Calculated properties

compound  case  theory  remark  result
thermally activated ALD of MoSi2 on the silicon-terminated (10-11) plane of its hexagonal form, dosing MoF5 and then SiH3N(CH3)2  doses: 10 Pa for 2 s then 100 Pa for 10 s, with 5 s purges  a mean-field microkinetic model on r²SCAN+rVV10//rev-vdW-DF2 (worse than guessing on published processes)  this model missed its lab check; saturation is unsure, as dense layers rebuild the surface; self-limited growth; the amount may depend on the film's assumed reach; the outcome rests on a by-product's vapour pressure, which is very unsure  net Mo GPC at 200 °C 10 atoms/nm²; net Si GPC at 200 °C 21 atoms/nm²
thermal ALD of Mo on Mo(321) using Mo(C6H6)2 and H2O  doses: 10 Pa for 2 s then 100 Pa for 10 s, with 5 s purges  a mean-field microkinetic model on optB88-vdW//rev-vdW-DF2 (worse than guessing on published processes)  this model missed its lab check; every site acts as a step edge in the model; the precursor already loosens a ligand as it lands; the model has no sink for the precursor's carbon, so any that stays limits growth; saturation is unsure, as dense layers rebuild the surface; self-limited growth  net Mo GPC at 400 °C 10 atoms/nm²
thermal ALD of Mo2N by sequential Mo(C6H6)2 and then NH3 exposures on Mo/N-terminated β-phase Mo2N(001)  doses: 10 Pa for 2 s then 100 Pa for 10 s, with 5 s purges  a mean-field microkinetic model on r²SCAN+rVV10//rev-vdW-DF2 (worse than guessing on published processes)  this model missed its lab check; the model lacks some of a nitride's states, so a lack of growth may be false; the model has no sink for the precursor's carbon, so any that stays limits growth; saturation is unsure, as dense layers rebuild the surface; no growth of Mo2N; that may be false, as this functional puts deposition too far uphill; the lack of growth may be false, as a ligand can't leave in the model  net Mo GPC at 100 °C 0.00 atoms/nm²; net N GPC at 100 °C 0.00 atoms/nm²